Q: What does RPBE at r2SCAN's lattice give for the (Mo_{In} + O_{i}) complex in bixbyite In2O3 (charge state +1, C1 symmetry)?
A: The bond length O-Mo (at the defect) is 1.810 Å.